Q: What does r²SCAN give for NaCuIn2O4 [P-3m1]?
A: The heat of formation is -1.60 eV/atom.

Q: What does r2SCAN+rVV10 give for RbC2H [P4/nmm]?
A: The heat of formation is 0.27 eV/atom.